alpha-Al2O3 (R-3c), Zn on Al's site, charge -1
functional: PBEsol
Zn-O bond length (3 nearest O atoms): 1.94 Å
Zn–O stretching force constant for the 3 nearest O neighbors: 7.7 eV/Å²
d(Zn–O) for the 4th–6th nearest O atoms: 2.19 Å
k_stretch(Zn–O) for the 4th–6th nearest O: 1.0 eV/Å²

MgO (magnesium oxide) (Fm-3m), point defect Zn_i, charge state +2
functional: HSE06
Zn-O bond length (4 nearest O atoms): 1.87 Å
Zn–O stretching force constant for the 4 nearest O neighbors: 12.9 eV/Å²
Zn-Mg bond length (4 nearest Mg atoms): 2.25 Å
Zn–Mg stretching force constant for the 4 nearest Mg neighbors: 9.2 eV/Å²

ZnInGaO4 (indium gallium zinc oxide) (R3m), assuming an ordered atomic arrangement
functional: HSE06
nearest-neighbor Zn–O distance: 1.98 Å
Zn–O stretching force constant for the nearest O atom: 5.2 eV/Å²
2nd to 4th shortest Zn–O interatomic distance: 2.00 Å
Zn–O stretching force constant for the 2nd to 4th nearest O atoms: 4.9 eV/Å²
interatomic distance r(Zn–O) to the 5th closest O atom: 2.54 Å
bond-stretching force constant k between Zn and its 5th closest O atom: -0.8 eV/Å²

monoclinic zirconia, point defect Zn_Zr, charge state -2
functional: HSE06
interatomic distance r(Zn–O) to the 4th closest O atom: 2.23 Å
bond-stretching force constant k between Zn and its 4th closest O atom: 0.0 eV/Å²
d(Zn–O) for the 5th–6th nearest O atoms: 2.33 Å
k_stretch(Zn–O) for the 5th–6th nearest O: -1.3 eV/Å²
interatomic distance r(Zn–O) to the 7th closest O atom: 2.52 Å
bond-stretching force constant k between Zn and its 7th closest O atom: -1.2 eV/Å²

cubic indium oxide, point defect Zn_In, In(C2) site, q = -1
functional: r2SCAN
Zn-O bond length (2 nearest O atoms): 2.08 Å
Zn–O stretching force constant for the 2 nearest O neighbors: 2.1 eV/Å²
distance from Zn to each of its 3rd to 4th closest O neighbors: 2.21 Å
Zn–O stretching force constant for the 3rd to 4th nearest O atoms: -0.1 eV/Å²
d(Zn–O) for the 5th–6th nearest O atoms: 2.25 Å
k_stretch(Zn–O) for the 5th–6th nearest O: -0.1 eV/Å²